Calculated properties

clean NiO(100) slab, reaction Ni* + NbCl5(g) → [1 Nb in Ni's place, with 3 Cl adsorbed]* + NiCl2(g) at a top Ni atom (originally bonded to 5 O), in-plane supercell area: 1.38 nm2
functional: RPBE//r2SCAN+rVV10
remark: not checked against measurements
ΔE$_{conv}$: -1.56 eV

bare α-Al2O3(0001), reaction Al* + TaCl5(g) → [1 Ta in Al's place, with 2 Cl adsorbed]* + AlCl3(g) at a top Al atom (originally bonded to 3 O), 1.37 nm² cell
functional: rev-vdW-DF2//r2SCAN+rVV10
remark: not checked against measurements
ΔE$_{conv}$: -2.04 eV

clean MgO(100) slab, reaction Mg* + WCl6(g) → [1 W in Mg's place, with 4 Cl adsorbed]* + MgCl2(g) at a top Mg atom (originally bonded to 5 O), in-plane supercell area: 1.41 nm2
functional: RPBE//r2SCAN+rVV10
remark: not checked against measurements
ΔE$_{conv}$: -1.19 eV

adsorbate-free β-Ga$_{2}$O$_{3}$(010), reaction Ga* + TaF5(g) → [1 Ta in Ga's place, with 2 F adsorbed]* + GaF3(g) at a top Ga atom (originally bonded to 3 O), in-plane supercell area: 1.37 nm2
functional: r2SCAN+rVV10
remark: not checked against measurements; the surface is metastable, as it has a lower form
ΔE$_{conv}$: -1.66 eV

bare (111) facet of bixbyite-structured In$_{2}$O$_{3}$, reaction In* + BF3(g) → [1 B in In's place]* + InF3(g) at a top In atom (originally bonded to 5 O), in-plane supercell area: 1.78 nm2
functional: r2SCAN+rVV10
remark: not checked against measurements
ΔE$_{conv}$: 3.83 eV

bare monoclinic HfO2(-111), reaction Hf* + SiCl4(g) → [1 Si in Hf's place]* + HfCl4(g) at a top Hf atom (originally bonded to 6 O), 1.31 nm² cell
functional: ωB97M-V//r2SCAN+rVV10
remark: not checked against measurements
ΔE$_{conv}$: 1.24 eV

bare bixbyite Y2O3(111), reaction Y* + ZrCl4(g) → [1 Zr in Y's place, with 1 Cl adsorbed]* + YCl3(g) at a top Y atom (originally bonded to 5 O), 1.94 nm² cell
functional: r2SCAN+rVV10
remark: not checked against measurements
ΔE$_{conv}$: -1.93 eV

clean w-ZnO(10-10), reaction Zn* + SnCl4(g) → [1 Sn in Zn's place, with 2 Cl adsorbed]* + ZnCl2(g) at a top Zn atom (originally bonded to 3 O), in-plane supercell area: 1.34 nm2
functional: HSE06-D3(BJ)//r2SCAN+rVV10
remark: not checked against measurements
ΔE$_{conv}$: -1.68 eV

bare Cr2O3(01-12), reaction Cr* + WF6(g) → [1 W in Cr's place, with 3 F adsorbed]* + CrF3(g) at a top Cr atom (originally bonded to 5 O), 1.32 nm² cell
functional: HSE06-D3(BJ)//r2SCAN+rVV10
remark: not checked against measurements
ΔE$_{conv}$: -0.07 eV

adsorbate-free m-ZrO$_{2}$(-111), reaction Zr* + HfCl4(g) → [1 Hf in Zr's place]* + ZrCl4(g) at a top Zr atom (originally bonded to 6 O), in-plane supercell area: 1.33 nm2
functional: rev-vdW-DF2//r2SCAN+rVV10
remark: not checked against measurements
ΔE$_{conv}$: 0.01 eV

clean rutile TiO$_{2}$(110) surface, reaction Ti* + HfCl4(g) → [1 Hf in Ti's place]* + TiCl4(g) at a top Ti atom (originally bonded to 5 O), in-plane supercell area: 1.15 nm2
functional: r2SCAN+rVV10
remark: not checked against measurements; sensitive to the slab's thickness
ΔE$_{conv}$: -0.02 eV

clean Cu$_{2}$O(111) slab, reaction Cu* + NbF5(g) → [1 Nb in Cu's place, with 4 F adsorbed]* + CuF(g) at a top Cu atom (originally bonded to 1 O), in-plane supercell area: 1.24 nm2
functional: rev-vdW-DF2//r2SCAN+rVV10
remark: not checked against measurements; another spin state is close in energy; its electronic state is in doubt; the new atom lies far from the old one's site
ΔE$_{conv}$: 1.35 eV

a-SiO$_{2}$ with 1.4 free OH/nm², reaction Si* + TaCl5(g) → [1 Ta in Si's place, with 1 Cl adsorbed]* + SiCl4(g) at a top Si atom (originally bonded to 4 O), in-plane supercell area: 1.45 nm2
functional: ωB97M-V//r2SCAN+rVV10
remark: not checked against measurements; one patch of a glass that a learned potential made; the site is in a strained three-membered ring; the surface is metastable, as it has a lower form
ΔE$_{conv}$: -0.35 eV

clean rutile SnO$_{2}$(110) surface, reaction Sn* + ZrCl4(g) → [1 Zr in Sn's place]* + SnCl4(g) at a top Sn atom (originally bonded to 5 O), in-plane supercell area: 1.29 nm2
functional: rev-vdW-DF2//r2SCAN+rVV10
remark: not checked against measurements; sensitive to the slab's thickness
ΔE$_{conv}$: -0.97 eV

bare (01-12) face of alpha-phase Fe$_{2}$O$_{3}$, reaction Fe* + Al(CH3)3(g) → [1 Al in Fe's place]* + Fe(CH3)3(g) at a top Fe atom (originally bonded to 5 O), in-plane supercell area: 1.35 nm2
functional: r2SCAN+rVV10
remark: not checked against measurements
ΔE$_{conv}$: -0.21 eV

pristine (0001) facet of h-La$_{2}$O$_{3}$, reaction La* + WF6(g) → [1 W in La's place, with 3 F adsorbed]* + LaF3(g) at a top La atom (originally bonded to 6 O), in-plane supercell area: 1.20 nm2
functional: RPBE//r2SCAN+rVV10
remark: not checked against measurements
ΔE$_{conv}$: -3.71 eV